Calculated properties

tetragonal MgInSnAs [#99] | DFT (PBEsol) | V/N 23.4 Å³ per atom
tetragonal IrCu [#141] | hybrid DFT (HSE06) | second-order elastic constant C$_{13}$ 219.1 GPa | second-order elastic constant C$_{33}$ 363.3 GPa | second-order elastic constant C$_{44}$ 133.5 GPa | Voigt-Reuss-Hill Poisson ratio ν$_{VRH}$ 0.345 | v$_L$ (polycrystal) 4.742 km/s | transverse elastic wave velocity in the polycrystal 2.307 km/s
monoclinic Ba$_2$BiTaO$_6$, (010) in-plane biaxial strain of +3% | GLLB-SC | directional harmonic mean hole mass ⟨1/m$_h$*⟩⁻¹ 0.482 m₀
Nb2Cr3Mo [R-3m] | DFT (PBEsol) | N(E) within ~0.2 eV of E$_F$ 1.218 states/eV per atom